DFT results

Task: estimate the r²SCAN result for Sc3Ru2ZnN (Fd-3m, No. 227).
Answer: magnetic moment per atom 0.00 μB per atom